r2SCAN on HSE06 geometries run on β-Si3N4 (P63/m, No. 176), substitutional Pd on the Si site (PdSi), charge -2, spin 1, about Cs symmetry, nucleus: N with 2 Si at 1.62 to 1.64 Å and 1 Pd at 2.03 Å, 2.03 Å from the atom with the most spin, mean of 2 alike finished: ¹⁴N NQCC = -1.28 MHz, ∫(ρ↑ − ρ↓) dV over the atom's Voronoi cell = 0.109 electrons
rev-vdW-DF2 run on Rh(CH2CHCHCH2)Cp adsorbed on Rh(211) precovered with 1.7 (Cp) per nm², 1.78 nm² surface supercell (remark: the search may have missed a lower arrangement of the layer) finished: shortest adsorbate-surface Rh-Rh bond length = 2.62 Å, shortest adsorbate-to-substrate C–Rh bond distance = 2.12 Å, longest C-C bond length in the adsorbate = 1.47 Å, maximum Rh-C bond length within the adsorbate = 2.32 Å